Relaxed structures from a DFT study of N on O's site near the interface of amorphous HfO2 on amorphous InGaZn4O7

They can include metastable forms and reference structures, such as a clean host or a free molecule. Learned potentials proposed many of the starting structures, and made any amorphous part.

A periodic cell (Ga11Hf40In11NO156Zn44, charge +4, net moment 1 μB), relaxed in r2SCAN:
263
Lattice="11 0 0 0 11 0 0 0 26.5684" pbc="T T T"
O 3.163 6.461 0.459
O 10.751 6.857 0.751
O 6.712 8.882 0.805
O 9.726 9.44 0.918
In 1.531 2.578 1.07
Zn 7.423 7.053 1.11
O 2.054 9.966 1.181
Zn 5.79 1.813 1.344
O 6.242 5.521 1.281
Zn 0.238 10.627 1.263
O 1.489 4.57 1.447
Zn 2.99 8.285 1.403
In 7.947 10.451 1.63
O 5.31 10.92 1.57
Zn 4.483 5.917 1.944
O 10.937 1.473 1.958
Zn 3.438 0.025 2.159
Zn 10.121 7.838 2.311
O 7.834 1.375 2.374
O 5.384 3.255 2.505
O 2.691 1.78 2.58
Zn 5.607 9.043 2.628
O 8.969 4.058 2.659
Zn 6.981 4.293 2.664
Ga 9.342 2.288 2.778
O 8.368 7.211 2.828
O 4.266 7.742 2.766
Zn 1.497 5.18 3.261
O 3.498 5.394 3.578
O 7.096 9.874 3.582
O 0.127 6.468 3.686
Zn 1.045 1.794 3.821
In 3.805 3.217 3.797
O 10.347 9.143 3.89
O 4.067 10.479 3.977
In 9.057 5.648 4.14
Zn 5.851 0.229 4.351
O 1.757 3.528 4.411
O 10.071 1.82 4.484
O 2.245 8.314 4.502
O 7.113 4.818 4.581
Ga 3.627 6.966 4.641
Zn 8.25 8.693 4.591
Ga 0.467 7.916 4.788
Zn 10.211 10.885 4.751
O 5.093 2.022 5.006
O 1.332 0.227 5.112
Ga 2.811 9.97 5.166
Zn 6.463 3.297 5.487
O 5.131 7.37 5.606
O 8.321 7.132 5.685
Zn 1.088 4.662 5.928
O 10.094 4.905 5.861
Zn 9.632 3.014 6.121
Zn 6.555 6.087 6.07
O 8.926 10.286 6.07
O 2.459 6.07 6.202
O 6.063 10.804 6.338
O 0.153 7.89 6.583
Ga 1.23 1.292 6.671
O 7.844 2.347 6.689
Zn 5.421 8.938 6.703
Zn 4.736 1.26 6.754
O 5.386 4.458 6.836
Ga 7.745 0.438 6.912
O 0.533 2.956 6.913
O 3.349 9.417 6.871
In 9.508 6.518 7.333
O 2.912 1.064 7.374
Zn 10.271 9.521 7.387
Zn 3.75 5.247 7.467
Zn 2.036 7.636 7.557
O 0.068 0.305 7.703
O 7.665 5.464 7.94
O 6.394 8.296 8.3
In 6.605 3.622 8.41
O 5.271 1.98 8.49
Ga 2.722 10.417 8.455
O 7.75 0.226 8.725
Zn 0.688 3.838 8.724
O 10.729 5.517 8.725
O 9.434 8.348 8.743
O 2.652 4.119 8.843
O 3.516 6.869 8.811
O 1.467 9.089 8.809
Zn 3.355 2.329 9.189
Zn 4.68 8.325 9.383
Ga 0.276 0.894 9.455
Zn 5.817 0.498 9.584
In 6.775 6.425 9.556
O 4.257 10.22 9.561
O 2.09 0.748 9.8
In 7.746 9.31 9.78
O 10.764 2.573 9.866
O 5.373 4.871 9.988
In 10.954 8.913 10.297
Zn 8.318 1.333 10.407
O 7.395 3.089 10.39
In 3.317 5.471 10.413
O 10.143 10.857 10.408
Ga 10.316 5.872 10.456
O 8.457 6.096 10.848
O 6.105 7.975 10.803
O 4.06 2.114 11.041
O 0.581 7.079 11.031
O 6.958 10.962 11.084
Zn 5.596 3.333 11.334
In 3.396 0 11.482
O 8.967 8.85 11.503
Zn 8.437 4.244 11.61
O 10.436 4.533 11.746
Zn 10.812 2.609 11.828
O 1.646 9.793 11.886
O 2.287 4.589 12.057
O 3.742 6.875 12.062
Zn 2.104 7.936 12.076
O 9.112 1.598 12.278
Zn 9.377 10.611 12.257
Zn 2.746 2.665 12.438
Zn 8.273 7.355 12.488
Ga 5.19 7.971 12.47
O 4.738 9.746 12.538
Zn 6.39 10.784 12.929
Zn 0.605 5.492 13.032
O 1.004 1.783 13.139
O 5.153 4.03 13.119
O 3.737 0.96 13.446
O 6.511 7.082 13.417
O 8.186 4.117 13.547
Zn 3.518 5.173 13.538
Zn 1.047 10.804 13.52
O 6.541 1.624 13.74
O 1.359 7.231 13.714
Ga 8.265 2.274 13.815
O 9.536 6.682 13.818
O 10.211 10.025 13.926
Zn 6.471 5.109 13.957
Zn 10.682 8.15 14.296
O 7.162 9.648 14.334
O 2.97 3.241 14.408
Hf 4.832 2.285 14.639
Zn 4.055 10.348 14.621
O 0.001 4.326 14.653
O 4.462 8.372 14.769
O 2.068 10.008 14.995
Hf 1.144 2.756 15.061
O 9.279 1.519 15.151
Hf 9.278 5.283 15.255
O 3.126 5.909 15.322
Hf 2.526 7.846 15.329
Hf 8.753 10.34 15.432
Hf 6.512 7.904 15.492
O 7.271 5.945 15.571
O 5.193 3.865 15.945
O 4.789 0.773 16.025
O 0.581 7.996 16.11
O 8.462 8.364 16.143
O 8.214 3.795 16.194
O 0.758 1.276 16.324
O 7.601 0.465 16.682
O 1.984 3.472 16.814
O 10.187 10.051 16.821
Hf 3.497 4.796 16.969
O 5.348 6.578 16.957
O 5.878 9.131 17.034
Hf 1.281 10.327 16.985
O 9.729 6.011 17.07
O 2.864 8.799 17.138
Hf 8.832 2.132 17.154
Hf 6.641 4.753 17.296
Hf 10.112 7.986 17.499
Hf 5.825 0.094 17.656
O 10.319 3.503 18.013
Hf 4.438 7.98 18.098
O 7.302 2.854 18.296
O 2.96 6.258 18.293
O 2.074 0.541 18.379
Hf 1.03 2.245 18.359
O 4.936 4.336 18.408
O 10.078 1.077 18.46
O 0.5 9.212 18.636
O 7.655 5.855 18.776
O 4.593 9.924 18.952
Hf 9.611 5.094 19.093
O 0.164 6.636 19.137
O 8.762 8.612 19.057
O 7.324 0.222 19.164
O 5.064 1.55 19.167
O 2.312 3.752 19.239
Hf 9.219 10.623 19.477
O 5.5 7.422 19.799
Hf 1.808 5.645 19.949
Hf 4.233 3.327 19.974
Hf 7.548 7.458 20.242
Hf 7.168 2.055 20.264
O 8.645 3.58 20.397
Hf 4.263 0.062 20.505
O 0.703 1.967 20.496
Hf 1.066 8.887 20.459
O 2.662 7.572 20.649
O 10.963 4.597 20.664
O 9.015 6.337 20.888
O 8.851 1.031 20.991
O 10.604 10.215 20.973
O 5.951 3.609 21.096
O 3.563 4.988 21.083
O 2.323 10.353 21.091
O 3.393 1.826 21.17
Hf 10.083 2.639 21.431
O 5.952 0.755 21.474
Hf 4.545 7.524 21.577
O 7.947 9.354 21.593
O 4.849 9.466 21.801
O 0.065 7.909 22.027
Hf 1.748 1.069 22.072
O 6.556 7.102 22.148
O 1.405 5.798 22.311
Hf 10.217 5.755 22.354
Hf 9.554 9.988 22.692
Hf 6.424 10.386 22.807
O 7.7 2.559 22.857
O 10.883 1.268 22.957
Hf 6.662 4.13 22.982
Hf 3.05 4.68 22.997
O 10.351 3.852 23.105
O 4.225 6.38 23.178
O 2.078 2.907 23.259
O 8.26 5.532 23.387
O 8.195 0.077 23.616
Hf 1.335 7.475 23.588
O 4.747 3.608 23.683
O 2.75 0.371 23.787
O 0.467 9.729 23.842
O 3.056 8.511 23.909
O 8.962 8.488 24.036
Hf 7.306 7.277 24.131
O 5.685 0.668 24.32
O 10.72 6.552 24.383
O 6.121 8.96 24.406
Hf 0.253 2.674 24.546
O 2.388 5.794 24.705
Hf 7.801 1.686 24.842
Hf 3.907 1.921 24.767
N 10.782 10.168 24.976
O 7.392 3.728 25.144
O 5.848 6.196 25.16
Hf 4.052 7.062 25.184
Zn 9.046 4.889 25.302
Hf 2.498 9.971 25.304
O 9.638 1.908 25.373
O 2.007 2.414 25.7
O 1.212 8.114 25.654
O 0.572 10.944 25.688
O 10.898 4.301 25.761
Hf 10.048 8.101 25.809
O 8.423 6.791 25.926
O 3.824 0.296 26.059
Hf 5.632 10.259 26.093
O 4.063 8.815 26.242
O 4.996 2.708 26.288
Zn 5.932 4.414 26.27
O 7.287 0.46 26.388
Hf 1.151 5.784 26.453

A periodic cell (Ga11Hf40In11NO156Zn44, charge +4, net moment 1 μB), relaxed in r2SCAN:
263
Lattice="11 0 0 0 11 0 0 0 26.5684" pbc="T T T"
O 3.318 6.383 0.331
O 0.404 6.725 0.641
O 6.627 8.803 0.799
In 1.674 2.26 1.047
O 9.893 9.254 0.954
Zn 7.477 7.055 1.09
O 1.991 9.916 1.227
Zn 2.974 8.205 1.255
Zn 0.136 10.691 1.292
O 6.33 5.518 1.383
Zn 6.016 1.752 1.496
In 7.983 10.302 1.515
O 1.641 4.266 1.58
O 5.375 10.882 1.583
Zn 4.539 5.934 1.941
O 10.98 1.439 2.168
Zn 3.509 10.925 2.222
O 7.934 1.261 2.252
Zn 10.329 7.747 2.309
O 5.503 3.184 2.632
Zn 5.617 8.992 2.641
O 2.769 1.659 2.669
O 9.005 3.986 2.722
Zn 7.041 4.293 2.737
O 8.562 7.109 2.711
O 4.21 7.745 2.693
Ga 9.361 2.217 2.856
Zn 1.549 5.097 3.29
O 7.157 9.805 3.547
O 3.553 5.363 3.575
O 0.217 6.439 3.673
In 3.851 3.163 3.811
Zn 1.07 1.787 3.877
O 10.388 9.099 3.943
O 4.143 10.377 4.02
In 9.115 5.624 4.147
Zn 5.915 0.15 4.381
O 1.834 3.475 4.491
O 10.038 1.781 4.594
O 2.28 8.285 4.553
Zn 8.341 8.723 4.628
O 7.184 4.79 4.652
Ga 3.636 6.923 4.655
Ga 0.51 7.875 4.828
Zn 10.274 10.851 4.793
O 5.133 1.949 5.039
O 1.375 0.196 5.151
Ga 2.85 9.938 5.202
Zn 6.469 3.261 5.495
O 5.168 7.346 5.572
O 8.37 7.12 5.659
O 10.143 4.891 5.873
Zn 1.13 4.624 5.974
Zn 6.586 6.067 6.081
O 8.959 10.251 6.101
Zn 9.642 3.007 6.166
O 2.494 6.044 6.215
O 6.112 10.754 6.36
O 0.184 7.846 6.619
Ga 1.254 1.276 6.698
O 7.852 2.329 6.746
Zn 5.447 8.894 6.706
Zn 4.77 1.203 6.78
O 5.4 4.425 6.848
Ga 7.783 0.412 6.942
O 3.391 9.391 6.907
O 0.552 2.936 6.955
In 9.525 6.496 7.338
O 2.937 1.04 7.401
Zn 10.312 9.49 7.419
Zn 3.772 5.212 7.485
Zn 2.062 7.611 7.586
O 0.08 0.289 7.721
O 7.675 5.453 7.93
O 6.407 8.263 8.311
In 6.633 3.586 8.407
O 5.291 1.947 8.509
Ga 2.742 10.399 8.476
O 10.741 5.49 8.727
O 7.772 0.191 8.753
Zn 0.705 3.816 8.758
O 3.537 6.85 8.828
O 9.45 8.329 8.77
O 1.472 9.083 8.811
O 2.67 4.099 8.861
Zn 3.381 2.31 9.193
Zn 4.694 8.314 9.404
Ga 0.287 0.878 9.471
In 6.773 6.409 9.548
Zn 5.84 0.478 9.615
O 4.272 10.206 9.586
O 2.099 0.737 9.822
In 7.761 9.283 9.809
O 10.752 2.551 9.877
O 5.394 4.848 10.004
In 10.973 8.912 10.321
Zn 8.349 1.306 10.417
O 7.401 3.052 10.39
In 3.342 5.45 10.43
O 10.157 10.858 10.449
Ga 10.328 5.86 10.451
O 8.466 6.084 10.827
O 6.119 7.964 10.819
O 0.59 7.064 11.02
O 4.07 2.105 11.055
O 6.984 10.944 11.112
Zn 5.606 3.315 11.355
O 8.998 8.846 11.538
In 3.396 10.995 11.493
Zn 8.444 4.223 11.572
O 10.434 4.506 11.73
Zn 10.797 2.582 11.837
O 1.651 9.745 11.86
O 2.28 4.572 12.05
O 3.77 6.857 12.075
Zn 2.115 7.887 12.066
O 9.103 1.582 12.318
Zn 9.372 10.605 12.303
Zn 2.728 2.652 12.424
Zn 8.289 7.325 12.462
Ga 5.194 7.985 12.499
O 4.75 9.767 12.542
Zn 6.384 10.822 12.95
Zn 0.577 5.448 13.041
O 0.992 1.721 13.121
O 5.124 4.047 13.137
O 6.564 7.142 13.421
O 3.72 0.965 13.463
O 8.146 4.108 13.498
Zn 1.063 10.749 13.486
Zn 3.469 5.156 13.564
O 6.497 1.67 13.731
O 9.588 6.609 13.74
O 1.381 7.163 13.7
Ga 8.23 2.272 13.83
Zn 6.446 5.161 13.903
O 10.222 10.018 13.988
Zn 10.674 8.108 14.23
O 2.909 3.23 14.392
O 7.116 9.789 14.444
Hf 4.795 2.321 14.646
O 10.953 4.206 14.639
Zn 4.065 10.34 14.613
O 4.491 8.324 14.696
O 2.101 9.954 14.921
Hf 1.118 2.654 15.051
O 9.174 1.476 15.202
Hf 9.226 5.223 15.171
Hf 2.577 7.797 15.293
O 3.095 5.852 15.371
O 7.223 5.944 15.531
Hf 6.51 7.92 15.53
Hf 8.77 10.303 15.488
O 4.814 0.801 16.03
O 5.09 3.859 16.005
O 0.563 8.09 16.008
O 8.511 8.313 16.013
O 8.101 3.778 16.122
O 0.828 1.128 16.354
O 1.951 3.318 16.807
Hf 1.222 10.127 16.909
O 7.754 0.308 16.997
Hf 3.389 4.724 17.038
O 9.67 5.925 16.957
O 5.407 6.685 16.987
O 2.954 8.822 17.026
O 5.875 9.181 17.081
O 10.105 10.003 17.081
Hf 8.744 2.207 17.188
Hf 6.601 4.818 17.289
Hf 10.157 7.826 17.497
Hf 5.75 0.123 17.704
O 10.326 3.501 17.966
O 2.923 6.343 18.228
Hf 4.427 8.016 18.163
Hf 0.924 2.132 18.332
O 10 1.188 18.442
O 7.289 2.949 18.36
O 4.915 4.481 18.416
O 0.765 8.749 18.447
O 1.719 0.165 18.63
O 7.655 5.856 18.783
O 8.661 8.525 18.806
O 0.013 6.449 18.991
O 4.505 10.026 18.975
O 2.31 3.89 19.13
Hf 9.538 5.021 19.09
Hf 8.932 10.58 19.055
O 4.915 1.689 19.175
O 7.086 0.358 19.305
Hf 1.742 5.829 19.866
O 5.495 7.427 19.854
Hf 4.192 3.489 19.965
Hf 1.326 9.517 20.138
Hf 7.573 7.542 20.217
O 10.498 10.28 20.297
O 0.82 2.015 20.452
Hf 7.146 2.122 20.491
O 8.645 3.626 20.453
O 2.624 7.803 20.492
Hf 4.404 0.221 20.594
O 10.945 4.578 20.688
O 9.075 6.483 20.928
O 8.931 1.084 20.955
O 5.89 3.784 21.079
O 3.432 5.19 21.064
O 8.063 9.515 21.119
O 2.54 10.699 21.259
O 3.581 2.092 21.373
Hf 10.155 2.697 21.382
O 6.038 0.686 21.622
Hf 4.438 7.52 21.619
O 4.817 9.489 21.69
Hf 1.893 1.371 22.106
O 1.234 6.099 22.148
O 0.443 9.08 22.135
O 6.631 7.705 22.2
Hf 9.683 10.454 22.183
Hf 10.129 5.649 22.391
Hf 6.59 9.909 22.582
O 7.454 2.603 22.715
O 10.899 1.217 22.809
Hf 6.418 4.212 23.02
Hf 2.972 4.746 22.976
O 1.698 3.205 23.14
O 10.096 3.8 23.127
O 4.713 6.071 23.096
O 8.049 0.135 23.303
O 8.003 5.577 23.281
Hf 1.303 7.798 23.31
O 3.266 8.121 23.374
O 8.753 8.75 23.571
O 4.533 3.573 23.725
O 2.372 0.759 24.08
O 10.626 6.791 24.095
Hf 7.291 7.232 24.237
O 10.191 10.281 24.29
O 5.554 0.701 24.477
O 6.059 8.923 24.458
Hf 7.601 1.525 24.621
O 2.43 5.876 24.587
Hf 0.396 2.345 24.672
N 9.409 9.339 24.68
O 7.232 3.662 25.004
Zn 9.116 4.114 24.968
Hf 4.096 7.118 25.027
O 9.47 2.033 25.119
Hf 4.064 2.055 25.053
O 1.136 8.671 25.186
O 5.879 6.26 25.341
O 10.958 4.175 25.629
Hf 2.179 10.384 25.646
O 2.298 3.086 25.766
O 8.499 6.98 25.891
Hf 10.317 7.794 25.92
O 3.834 8.923 26.009
Hf 5.542 10.262 26.079
O 0.811 0.831 26.214
O 7.357 0.26 26.251
O 3.737 0.459 26.319
Zn 6.079 4.472 26.36
Hf 1.522 5.221 26.43
O 5.206 2.742 26.483

A periodic cell (Ga11Hf40In11NO156Zn44, charge +3), relaxed in r2SCAN:
263
Lattice="11 0 0 0 11 0 0 0 26.5684" pbc="T T T"
O 3.229 6.442 0.379
O 0.065 6.841 0.74
In 1.64 2.407 0.916
O 6.587 8.811 0.868
O 9.796 9.401 0.941
Zn 0.143 10.784 1.129
Zn 7.424 7.06 1.151
O 1.976 9.957 1.176
O 6.272 5.507 1.333
Zn 2.932 8.264 1.259
Zn 6.018 1.727 1.385
O 1.598 4.424 1.442
In 7.932 10.333 1.585
O 5.317 10.898 1.596
Zn 4.482 5.941 1.907
O 10.947 1.55 2.013
Zn 3.435 10.984 2.145
O 7.875 1.305 2.293
Zn 10.236 7.78 2.298
O 5.363 3.21 2.392
O 2.694 1.729 2.556
O 8.921 4.024 2.692
Zn 6.939 4.256 2.71
O 4.167 7.748 2.71
Zn 5.543 9.031 2.658
Ga 9.34 2.265 2.785
O 8.463 7.19 2.801
Zn 1.509 5.115 3.218
O 3.522 5.365 3.552
O 7.096 9.834 3.577
In 3.808 3.179 3.725
O 0.157 6.417 3.69
Zn 1.031 1.795 3.775
O 10.338 9.091 3.929
O 4.067 10.442 3.98
In 9.05 5.625 4.143
Zn 5.852 0.194 4.346
O 1.777 3.494 4.413
O 10.03 1.79 4.509
O 2.23 8.296 4.53
O 7.088 4.812 4.597
Ga 3.606 6.948 4.608
Zn 8.286 8.678 4.578
Ga 0.465 7.867 4.809
Zn 10.225 10.857 4.752
O 5.104 2.013 4.971
O 1.329 0.222 5.098
Ga 2.797 9.956 5.166
Zn 6.448 3.292 5.517
O 5.12 7.372 5.561
O 8.311 7.112 5.68
Zn 1.087 4.638 5.908
O 10.085 4.887 5.863
Zn 9.623 2.992 6.121
Zn 6.535 6.092 6.072
O 8.928 10.274 6.08
O 2.453 6.051 6.189
O 6.056 10.796 6.333
O 0.145 7.856 6.604
Ga 1.226 1.287 6.653
Zn 4.729 1.257 6.731
O 7.83 2.338 6.705
Zn 5.404 8.924 6.694
O 5.38 4.458 6.849
Ga 7.74 0.423 6.915
O 0.527 2.947 6.914
O 3.34 9.407 6.874
In 9.496 6.501 7.338
O 2.909 1.056 7.36
Zn 10.27 9.507 7.396
Zn 3.73 5.231 7.462
Zn 2.03 7.625 7.56
O 0.073 0.295 7.696
O 7.658 5.456 7.95
O 6.377 8.281 8.291
In 6.597 3.614 8.425
O 5.262 1.97 8.477
Ga 2.713 10.412 8.453
O 7.738 0.213 8.728
Zn 0.681 3.831 8.722
O 10.72 5.508 8.732
O 2.646 4.109 8.842
O 3.505 6.86 8.807
O 9.423 8.34 8.751
O 1.454 9.085 8.808
Zn 3.352 2.319 9.186
Ga 0.271 0.888 9.449
Zn 4.671 8.317 9.388
Zn 5.808 0.492 9.582
In 6.771 6.419 9.566
O 4.249 10.213 9.558
O 2.085 0.745 9.794
In 7.733 9.302 9.788
O 10.753 2.566 9.862
O 5.37 4.861 9.993
In 10.948 8.91 10.309
Zn 8.31 1.323 10.424
O 7.388 3.079 10.397
In 3.313 5.465 10.415
O 10.136 10.859 10.411
Ga 10.309 5.864 10.463
O 6.101 7.974 10.802
O 8.451 6.091 10.857
O 4.06 2.104 11.039
O 0.57 7.074 11.041
O 6.947 10.962 11.089
Zn 5.594 3.326 11.351
O 8.961 8.848 11.506
In 3.394 10.993 11.488
Zn 8.427 4.239 11.625
O 10.428 4.524 11.748
Zn 10.797 2.599 11.827
O 1.644 9.782 11.877
O 2.279 4.583 12.049
O 3.75 6.873 12.053
Zn 2.108 7.927 12.086
O 9.098 1.594 12.301
Zn 9.371 10.607 12.269
Zn 2.744 2.658 12.434
Zn 8.279 7.356 12.509
Ga 5.194 7.969 12.488
O 4.743 9.744 12.526
Zn 6.387 10.789 12.945
O 1.004 1.758 13.111
O 5.14 4.029 13.123
Zn 0.576 5.503 13.05
O 6.521 7.084 13.425
O 3.743 0.948 13.454
Zn 3.499 5.163 13.535
Zn 1.054 10.781 13.527
O 8.159 4.112 13.551
O 1.384 7.224 13.726
O 6.531 1.63 13.759
O 9.56 6.668 13.815
Ga 8.26 2.273 13.854
O 10.219 10.014 13.921
Zn 6.442 5.114 13.983
Zn 10.702 8.14 14.316
O 7.173 9.665 14.343
O 2.949 3.224 14.396
O 10.968 4.302 14.632
Zn 4.065 10.348 14.638
Hf 4.82 2.288 14.66
O 4.487 8.378 14.758
Hf 1.115 2.733 15.034
O 2.085 9.985 14.993
O 9.281 1.529 15.188
Hf 9.248 5.261 15.252
O 3.147 5.899 15.314
Hf 2.561 7.836 15.361
Hf 8.773 10.355 15.446
Hf 6.512 7.922 15.532
O 7.251 5.953 15.581
O 5.16 3.868 15.948
O 4.782 0.779 16.057
O 0.617 7.964 16.111
O 8.475 8.371 16.133
O 8.175 3.782 16.202
O 0.792 1.249 16.299
O 7.587 0.457 16.689
O 1.927 3.482 16.776
O 10.239 10.032 16.782
Hf 3.46 4.777 16.968
O 9.722 6.006 17.033
O 5.349 6.619 16.998
Hf 1.312 10.321 16.993
O 5.888 9.139 17.082
Hf 8.758 2.143 17.237
O 2.919 8.812 17.152
Hf 6.631 4.782 17.34
Hf 10.137 7.973 17.483
Hf 5.828 0.111 17.69
O 10.276 3.511 18.038
Hf 4.446 7.97 18.198
Hf 0.993 2.252 18.324
O 2.944 6.268 18.261
O 2.053 0.554 18.398
O 10.083 1.07 18.443
O 7.28 2.928 18.366
O 4.902 4.356 18.402
O 0.543 9.17 18.609
O 7.66 5.89 18.741
O 8.775 8.671 18.988
O 4.641 9.939 19.002
Hf 9.564 5.133 19.081
O 0.133 6.609 19.072
O 7.381 0.355 19.172
O 5.074 1.568 19.213
O 2.288 3.778 19.176
Hf 9.219 10.633 19.515
Hf 1.799 5.673 19.93
O 5.546 7.433 19.923
Hf 4.2 3.337 19.954
Hf 7.593 7.667 20.322
Hf 7.154 2.078 20.423
O 8.64 3.617 20.436
Hf 1.127 8.927 20.437
O 0.696 2.039 20.474
O 2.738 7.593 20.534
Hf 4.315 0.083 20.563
O 10.94 4.664 20.691
O 8.979 6.419 20.868
O 10.759 10.36 20.904
O 8.936 1.091 21.089
O 5.889 3.676 21.058
O 3.467 4.947 21.084
O 2.381 10.376 21.105
O 3.411 1.849 21.227
O 8.152 9.563 21.377
O 6.035 0.634 21.508
Hf 10.115 2.789 21.458
Hf 4.501 7.525 21.705
O 4.742 9.506 21.827
O 0.141 7.852 21.874
Hf 1.717 1.087 21.968
O 1.426 5.835 22.313
Hf 10.212 5.84 22.337
O 6.647 7.798 22.285
Hf 9.64 10.521 22.612
Hf 6.49 10.059 22.73
O 7.47 2.586 22.786
O 10.836 1.273 22.943
Hf 6.493 4.232 22.972
Hf 2.974 4.616 23.004
O 1.799 2.977 23.097
O 10.209 3.949 23.149
O 4.69 6.041 23.102
O 8.077 5.695 23.246
Hf 1.327 7.579 23.529
O 3.252 8.116 23.46
O 8.023 0.138 23.571
O 4.663 3.489 23.67
O 0.505 9.716 23.696
O 2.596 0.535 23.878
O 9.333 8.774 23.98
O 5.572 0.465 24.306
Hf 7.321 7.233 24.342
O 10.755 6.553 24.384
O 6.181 8.918 24.545
N 10.323 9.815 24.542
O 2.465 5.82 24.639
Hf 0.434 2.371 24.657
Hf 7.521 1.68 24.805
Hf 4.051 1.865 24.802
Zn 9.249 4.22 24.928
O 7.364 3.858 24.975
O 9.441 2.098 25.14
Hf 4.083 7.074 25.079
O 5.892 6.248 25.324
O 1.344 8.296 25.527
Hf 2.206 10.26 25.484
O 2.426 2.879 25.633
O 0.066 4.091 25.736
Hf 10.214 8.058 25.874
O 0.851 0.755 26.031
O 8.463 7.077 25.993
O 3.905 8.887 26.027
O 5.582 2.465 26.119
Hf 5.548 10.232 26.101
O 3.738 0.391 26.209
O 7.334 0.272 26.316
Zn 6.108 4.381 26.349
Hf 1.293 5.565 26.417
